Simulation summary

GGA-PBEsol gives NbAsP [Cm] a shortest distance from As to its first shell of neighbours of 2.409 Å and a longest distance from As to its first shell of neighbours of 3.344 Å.
GGA-PBEsol gives Co2PAs2Cl [P2_1] a shortest distance from As to its first shell of neighbours of 2.233 Å and a longest distance from As to its first shell of neighbours of 2.577 Å.
r²SCAN gives Li2AsPS6 [Cm] a shortest distance from As to its first shell of neighbours of 2.102 Å and a longest distance from As to its first shell of neighbours of 2.266 Å.
GGA-PBEsol predicts that In2Ga8As5Sb5 [Cm] has a shortest distance from As to its first shell of neighbours of 2.430 Å and a longest distance from As to its first shell of neighbours of 2.626 Å.
GGA-PBE gives TaNb3As2P2 [Cm] a shortest distance from As to its first shell of neighbours of 2.614 Å and a longest distance from As to its first shell of neighbours of 2.646 Å.
GGA-PBEsol predicts that Cd2As3I [C2/c] has a shortest distance from As to its first shell of neighbours of 2.426 Å and a longest distance from As to its first shell of neighbours of 2.729 Å.
GGA-PBE predicts that Nb2AsP [Pc] has a shortest distance from As to its first shell of neighbours of 2.585 Å and a longest distance from As to its first shell of neighbours of 2.612 Å.
GGA-PBE gives RuAs4 [P2_1/c] a shortest distance from As to its first shell of neighbours of 2.442 Å and a longest distance from As to its first shell of neighbours of 2.608 Å.
GGA-PBE predicts that Ba2Al4AsP3 [P2_1] has a shortest distance from As to its first shell of neighbours of 2.521 Å and a longest distance from As to its first shell of neighbours of 2.566 Å.
GGA-PBE predicts that Al2PAs [Pm] has a shortest distance from As to its first shell of neighbours of 2.445 Å and a longest distance from As to its first shell of neighbours of 2.479 Å.
GGA-PBEsol gives In3Al3P2As4 [Cm] a shortest distance from As to its first shell of neighbours of 2.445 Å and a longest distance from As to its first shell of neighbours of 2.625 Å.
r²SCAN gives Ga4AsSb3 [Cm] a shortest distance from As to its first shell of neighbours of 2.467 Å and a longest distance from As to its first shell of neighbours of 2.537 Å.
GGA-PBEsol gives AlIn2Ga3As6 [Cm] a shortest distance from As to its first shell of neighbours of 2.427 Å and a longest distance from As to its first shell of neighbours of 2.618 Å.
GGA-PBEsol predicts that Ga3AlAs4 [Pm] has a shortest distance from As to its first shell of neighbours of 2.454 Å and a longest distance from As to its first shell of neighbours of 2.473 Å.
GGA-PBEsol gives BaGa2As2 [P2_1/c] a shortest distance from As to its first shell of neighbours of 2.514 Å and a longest distance from As to its first shell of neighbours of 2.565 Å.